| Formula | Case | Functional | Remark | Result |
|---|---|---|---|---|
| clean (0001) surface of ruthenium | reaction Si(nPr)Cl3 → SiC3H7* + Cl* + Cl* + Cl* (Si(nPr)Cl3 = trichloro(propyl)silane), 1.01 nm² supercell | r2SCAN+rVV10 | not checked against measurements | reaction energy (from the separated reactants to the adsorbed products, with the surface annealed) -4.70 eV |
| decomposition of adsorbed CHCHCC to adsorbed C2H2 and adsorbed C2 on the Mo(110) surface | - | optB88-vdW//rev-vdW-DF2 | not checked against measurements | reaction energy (each species adsorbed separately) -1.10 eV |